DFT results

| Compound | System | Theory | Remark | Integrated IR absorption intensity per cell, polarised along the surface normal [km/mol] |
|---|---|---|---|---|
| α-cristobalite SiO$_2$(101) with a single-silanol density of 4.9 nm⁻² | band of the bend of OH bonded to Hf and Si (one mode per cell) at the reacting site after the step O-HfCl3* + Me2NNH2 → O-HfCl2(NHNMe2)* + HCl (earlier: HfCl4 binds at O-H and loses Cl as HCl), 1.6 nm² cell | r²SCAN+rVV10 | not checked against measurements; the product may have lower forms | 0.1 |